First-principles data

Crystal; Symmetry; Method; Calculated energy gap including spin-orbit interaction [eV]
NiIr2Te4; Fd-3m; HSE06; 0.00